Computed values

Crystal & System & Functional & Remark & Unrelaxed removal energy of neutral HfF (all atoms fixed) [eV] \\
\hline
rearranged form of amorphous HfO2 with F, then modified (O replaced by 2 F: 0.8 per nm²) & recoil ejection of HfF from the surface, kick along the outward normal to the group HfF as a whole, which has 2 Hf-O and 5 Hf-F bonds to the surface and whose Hf lies 1.77 Å below the highest atom, 1.19 nm² cell at 0 K & r²SCAN+rVV10 on r²SCAN geometries & not checked against measurements; a learned potential made the glass & 21.02 \\